Computed values

gas-phase reaction cyclo[CH2CH2CH2CH2CH2] → cyclo[CH2CH2CH2CHCH] + H2 by CCSD(T)//PBE0-D3(BJ) (remark: not checked against measurements) => enthalpy change for the reaction at 298 K 111.6 kJ/mol